Calculated properties

| crystal | symmetry | theory | theoretical E_g [eV] |
|---|---|---|---|
| Pb2O3 | Pmn21 | r²SCAN+rVV10 | 1.32 |